DFT results

CaMg2N2 in P-3m1 by DD-r2SCANH -> DD-r2SCANH minimum direct gap minus fundamental gap 0.00 eV